{"compound": "B2 PdAl", "system": "substitutional Cd on the Pd site (Cd_{Pd}), 1 in every 16 substituted", "method": "AM05", "density of states N(E) averaged over approximately E_F ± 0.4 eV [states/eV per atom]": 0.321}
{"compound": "TiIrPt2", "space_group": "P4/mmm", "system": "neutral Ir-site vacancy (V_{Ir}), supercell of 32 atoms", "method": "r2SCAN", "density of states N(E) averaged over approximately E_F ± 0.4 eV [states/eV per atom]": 0.467}
{"compound": "Mo2SnSe6", "space_group": "Cm", "method": "vdW-DF-cx", "density of states N(E) averaged over approximately E_F ± 0.4 eV [states/eV per atom]": 0.334}
{"compound": "BaPtGa3", "space_group": "I4mm", "method": "r2SCAN", "density of states N(E) averaged over approximately E_F ± 0.4 eV [states/eV per atom]": 0.456}